| crystal | system | functional | remark | NQCC of ¹¹⁵In [MHz] | atomic spin population (Voronoi partitioning) [electrons] |
|---|---|---|---|---|---|
| cubic indium oxide | Mg_In-Al_In pair, charge 0, spin 1/2, on the In site with 6 O at a mean 2.18 Å and the In site with 6 O at a mean 2.19 Å, about C1 symmetry, nucleus: In with 6 O at 2.10 to 2.28 Å, 4.67 Å from the atom with the most spin | DD-PBE0 on HSE06 geometries | a lower, rearranged state exists | -179 | 0.001 |